GGA-PBEsol gives the (010) surface of Hg2Zn2STe3 (Cm) (8.7 Å film) a surface energy of 0.2 J m-2.

optPBE-vdW predicts that the (110) surface of NiAu4Cu5 (P4/mmm) (8.2 Å film) (remark: doubtful: it includes the strain energy of another functional's geometry) has a surface energy of 1.3 J m-2.